Simulation summary

HISS predicts that regular Si-Si bond + 2 H, near the SiO2/Si0.5Ge0.5(001) interface (Si0.5Ge0.5 strained to Si) (1.6 angstroms inside the Si0.5Ge0.5 from interface 1) (remark: one site in one model; includes a wider rearrangement of the stack; its depth differs with its charge; not checked against measurements) has an energy required to remove 2 H as free atoms, with the charge staying at 0 of 4.51 eV, a binding energy of 2 H atoms with respect to free atoms, positive for bound, Fermi level at the Si0.5Ge0.5 valence-band edge of 4.51 eV, a binding energy w.r.t. 2 gas-phase H atoms (positive when bound), mid-gap Fermi level of Si0.5Ge0.5 of 4.51 eV and an Eb relative to 2 isolated H atoms (Eb > 0 if bound), EF at the conduction band minimum of Si0.5Ge0.5 of 4.51 eV.
PBEsol on rescaled r²SCAN geometries predicts that Ar migration by the interstitial mechanism in AuAl2 (space group Fm-3m) (on the way Ar takes a site of Al and pushes that atom out) (remark: not checked against measurements) has a classical energy barrier to three-dimensional migration (no ZPE) of 0.63 eV and an Em for 3D diffusion (incl. r2SCAN ZPE) of 0.62 eV.
PBEsol on HSE06 geometries gives an osmium atom occupying a titanium lattice site (OsTi) in rutile TiO2 (space group P42/mnm) (q = 0, S = 1, near-D2h (mmm) point group) a total spin population on the O atoms of 0.62 electrons, a total spin population on the Os atoms of 1.22 electrons and a total spin population on the Ti atoms of 0.17 electrons.
rev-vdW-DF2 predicts that Ni(CH3)Cl* → NiCl* + CH3* on Al-terminated NiAl(100) (remark: this method missed its lab check; the saddle has no imaginary mode on a rigid slab) has a reaction barrier measured from the adsorbed reactant of 0.48 eV.
rev-vdW-DF2//r²SCAN+rVV10 predicts that the reaction B(C2H5)3(g) → B(C2H5)2* + C2H5* (dissociative adsorption; B(C2H5)2 goes to the Al adatom and C2H5 to the Al rest atom) at an adatom and the nearest rest atom (bare Al and bare Al) on Al-adatom (2 × 2) structure of the clean AlN(0001) surface (slab area 1.00 nm² per cell) (remark: not checked against measurements) has an adsorption energy prior to reaction (negative values indicate binding) of -1.29 eV and a product energy relative to the isolated reactants of -1.01 eV.
r²SCAN ΔSCF on r²SCAN+rVV10 geometries gives a surface Ru atom (bonded to O and 9 Ru, and to Ni of the adsorbate; 1.1 Å below the adsorbate-free surface's top heavy atom; one of 3 alike) beside intact adsorbed NiCp2 on O-precovered Ru(0001) (0.25 ML, hcp sites, 2×2) (adsorbed at an areal density of 0.99/nm²) (remark: its lab check passed, but had no case like this; partly dissociated, with a bond stretched by over 18%) a Ru 3d5/2 core-level binding energy relative to EF (calibrated against one experimental peak) of 280.09 eV, a ΔEB(Ru 3d5/2) relative to the substrate line of 0.10 eV, an initial-state contribution to the substrate-referenced ruthenium 3d5/2 binding-energy shift of 0.12 eV and a screening component of the substrate-referenced ruthenium 3d5/2 binding-energy shift of -0.02 eV.
ωB97M-V//ωB97X-D3(BJ) predicts that the gas-phase dissociation Ti(CH2tBu)Cl3 → Ti(CH2tBu)Cl2 + Cl (remark: not checked against measurements) has a bond dissociation energy at 0 K of 4.05 eV.
rev-vdW-DF2 predicts that the band of the bend of OH bonded to Si (the higher in wavenumber of 2 such; one mode per cell) at the reacting site after the step O-H* + Hf(MeCp)2Me(OMe) → O-Hf(MeCp)Me(OMe)* + MeCpH on α-cristobalite SiO2(101) slab bearing 4.9 single silanols (≡Si-OH) per square nanometer of surface (supercell cross-section 1.6 nm²) (remark: not checked against measurements; the product may have lower forms) has an IR band intensity per simulation cell (electric field along the surface normal) of 1.9 km/mol.
LAK on r²SCAN geometries predicts that an O atom (bonded to 3 Ga; 2.56 Å from the defect) at interstitial H (charge -1; as a hydroxyl; nearest metals Zn at 2.5 Å, Ga at 2.6 Å, Ga at 2.6 Å, Zn at 2.7 Å and Zn at 2.9 Å) in amorphous oxide of Ga and Zn in the atomic ratio 1:1 (remark: such values missed their lab check; a learned potential made the glass; metals trap two of the electrons) has a ¹⁷O quadrupolar coupling constant C_Q of 5.78 MHz.
transition-state theory with Eckart tunneling on ωB97M-V//ωB97X-D3(BJ) gives the bimolecular oxidative-addition reaction between IrCl(CO)2(g) and CH3CH2I(g) producing Ir(C2H5)ClI(CO)2(g) (remark: this method missed its lab check on rates; may be far slower at low pressure; backside and radical paths weren't searched) a log10 of the reaction efficiency k/k_coll at 100 °C in the high-pressure limit of -7.2, a log10 of the reaction efficiency k/k_coll at 200 °C in the high-pressure limit of -6.9, a log10 of the reaction efficiency k/k_coll at 300 °C in the high-pressure limit of -6.7 and a log10 of the reaction efficiency k/k_coll at 400 °C in the high-pressure limit of -6.6.
r2SCAN predicts that an O atom (bonded to 2 In and 1 Ga; 3.82 Å from the defect) at interstitial H (charge +1; as a hydroxyl; nearest metals Zn at 2.4 Å, In at 2.7 Å, In at 2.7 Å, Zn at 2.9 Å and Zn at 3.0 Å) in amorphous InGaZnO_x (In/Ga/Zn molar ratio 2/1/3) (remark: not checked against measurements; a learned potential made the glass; without the cell's charged background, about 0.2 eV higher per unit of positive charge; with the core hole its sign may differ) has an O 1s XPS binding energy shift (initial-state approximation) referenced to the mean of all O sites in the defect-free film of -0.04 eV and an initial-state O 1s core-level binding energy shift relative to the same atom in the defect-free structure of 0.36 eV.
harmonic transition-state theory on r²SCAN+rVV10//rev-vdW-DF2 gives the SiCl2N(CH3)2* fragmentation step giving N(CH3)2* + SiCl2* on a Ti5Si3(0001) slab with an Si/Ti mixed termination (remark: the same calculation in rev-vdW-DF2 missed its lab check on barriers; run without spin, with rev-vdW-DF2's change with spin added; the program warned about an electronic state) a log10 k_fwd (s⁻¹) at 200 °C of -2.5, a log10 k_fwd (s⁻¹) at 300 °C of 0.4, a log10 k_fwd (s⁻¹) at 400 °C of 2.4 and a log10 of the reverse rate constant in s⁻¹ at 300 °C, per site at unit coverages of -1.8.
HSE06 on r²SCAN+rVV10 geometries predicts that tetragonal (P42/nmc) Hf0.5Zr0.5O2 with Ho on 12.5% of the cation sites and compensating vacancies on 3.12% of the O sites (stress-free, one quasi-random Hf14Zr14Ho4O62 cell) (remark: not checked against measurements; 4f levels left out) has an E_HOMO − E_HOMO(polar Pca2_1 phase), anion-aligned of -0.07 eV and a lowest unoccupied level relative to that of the polar Pca21 phase, aligned at the anions of 0.27 eV.
r2SCAN predicts that an O atom (bonded to 2 In and 1 Zn; to 2 In and 2 Zn without the defect; 1.69 Å from the defect) at interstitial H (charge +1; as a hydroxyl; nearest metals Zn at 2.5 Å, In at 2.6 Å, In at 2.7 Å, In at 3.1 Å and Zn at 3.1 Å) in amorphous oxide of In and Zn in the atomic ratio 2:1 (remark: not checked against measurements; a learned potential made the glass; includes a lasting rearrangement of the glass; without the cell's charged background, about 0.2 eV higher per unit of positive charge; with the core hole its sign may differ) has an O 1s XPS binding energy shift (initial-state approximation) referenced to the mean of all O sites in the defect-free film of -0.36 eV and an initial-state O 1s core-level binding energy shift relative to the same atom in the defect-free structure of -0.43 eV.
harmonic transition-state theory on RPBE//rev-vdW-DF2 gives the reaction of Al(CH3)* with H* forming Al* and CH4* on Al/Ru-terminated RuAl(110) a base-10 logarithm of the per-site forward rate constant in s⁻¹ at 200 °C and unit coverages of -7.9, a base-10 logarithm of the per-site forward rate constant in s⁻¹ at 300 °C and unit coverages of -4.3, a base-10 logarithm of the per-site forward rate constant in s⁻¹ at 400 °C and unit coverages of -1.7 and a log10 of the reverse rate constant in s⁻¹ at 300 °C, per site at unit coverages of 1.0.
HSE06 on r²SCAN geometries gives a Zn atom (bonded to 4 O; 2.51 Å from the defect) at interstitial H (charge -1; as a hydroxyl; nearest metals Zn at 2.5 Å, Zn at 2.6 Å, In at 2.7 Å, In at 2.7 Å and In at 2.8 Å) in amorphous In-Zn oxide (In:Zn = 5:1) (remark: such values missed their lab check; a learned potential made the glass; it may ionize in a larger cell; metals trap two of the electrons, and in HSE06 such forms are almost never as stable as charge +1) a zinc-67 quadrupolar coupling C_Q of -7.3 MHz.
r²SCAN+rVV10 predicts that the band of the Si-H stretch of SiH bonded to three Si (2 modes per cell) beside the reacting site before the step PH3(g) → PH2* + H* (at two bonded surface atoms (bare Si and bare Si)) on H/Si(110) (H-capped everywhere but the reacting site) (supercell cross-section 1.3 nm²) has a mean bond length ⟨r⟩ of the stretching bonds of 1.496 Å and a k∥ (Cartesian, interatomic, along the bond) of 15.7 eV/Å².
r²SCAN+rVV10 gives an otherwise bare NiSi(010) slab (Pnma, with b the smallest lattice parameter) carrying 0.9 S adatoms per nm² (1.13 nm^2 surface supercell) (remark: a rebuilt layer, which a real surface needn't reach; from a provisional projection; the starting surface has a lower form) a mean S-Ni ICOHP for added S bonded to 1 Ni and 2 Si of -1.59 eV, a mean S–Ni ICOBI bond order of added S atoms bonded to 1 Ni and 2 Si of 0.28, a mean S-Si ICOHP for added S bonded to 1 Ni and 2 Si of -5.56 eV and a mean S-Si bond order ICOBI for added S bonded to 1 Ni and 2 Si of 0.80.
rev-vdW-DF2 predicts that an ordered monolayer of the amine C6H7N (R-NH2 → RNH2*, R = phenyl) on bare Mo(110) (remark: not checked against measurements; a small difference, which magnifies errors) has a reaction energy per additional molecule as coverage goes from 4.09 to 4.77 nm⁻² (negative if favourable) of 0.4 eV.
spin-polarized r²SCAN+rVV10 on geometries relaxed without spin predicts that a thin-film GaN(0001) capacitor (wurtzite phase, NbO2-terminated SrNbO3(001) electrodes, short-circuited) (film of 8 cation planes, electrodes of cubic perovskite SrNbO3 strained to match it, single polarization domain) (remark: the same calculation in r2SCAN+rVV10 missed its lab check; an interface reacted; sensitive to the k-mesh; includes any change in the interface's bonding) has an n-type SBH difference between polarization states (away from minus toward the electrode) of -0.20 eV.
rev-vdW-DF2 gives an ordered monolayer of the carboxylic acid C13H23F3O2 (R-COOH → RCOO* + H*, R = 12,12,12-trifluorododecyl, H* on a surface anion) on uncovered (10-10) surface of hexagonal wurtzite-type ZnO (coverage 2.39 molecules nm⁻², 2 per surface cell) a n(gauche) for the tail bonds of 0 per cell, a mean number of adsorbate–substrate bonds of 2 per molecule and a mean O_ads–Zn_surf bond length of 2.01 Å.
LDA gives monoclinic (P21/c) ZrO2 with Ce on 12.5% of the cation sites (clamped to the polar phase's (001) plane at 0% biaxial strain, in its own lowest orientation, one quasi-random Zr28Ce4O64 cell) (remark: not checked against measurements) a ΔE relative to the polar Pca2_1 film of -6.4 meV per formula unit.
binary-encounter-Bethe (BEB) theory on Hartree-Fock orbitals with an ωB97M-V threshold predicts that gaseous RhS (name: rhodium monosulfide) (remark: not checked against measurements) has a 10 eV total electron ionisation (EI) cross-section of 0.467 Å², a 12 eV total electron ionisation (EI) cross-section of 1.55 Å², a 15 eV total electron ionisation (EI) cross-section of 3.23 Å², a 20 eV total electron ionisation (EI) cross-section of 5.53 Å², a 30 eV total electron ionisation (EI) cross-section of 8.22 Å² and a 50 eV total electron ionisation (EI) cross-section of 10.1 Å².
B3LYP-D4/C-PCM with no outer waters gives [Fe(C2H3O2)2(H2O)4] in water (octahedral, quintet, ligand bound by 2 carboxyl O; ligand, in any protonation state: acetate) a shortest Fe–O bond distance to the ligand's carboxyl O of 2.071 Å, a Fe–O(ligand carboxyl) bond length (max.) of 2.093 Å, a shortest Fe–OH2 bond length of 2.191 Å and a longest Fe–water bond distance of 2.215 Å.